MoF5* on C2H5-precovered Mo(110), 3.6 C2H5 nm⁻², 1.12 nm² cell
functional: optB88-vdW//rev-vdW-DF2
remark: the same calculation in rev-vdW-DF2 missed its lab check on clean surfaces; it may split as it lands
adsorption energy E_ads (negative = bound): -4.43 eV